r2SCAN+rVV10 gives HgIBr in Pna21 a modulus of rigidity (G) of 4 GPa and a modulus of elasticity in tension of 12 GPa.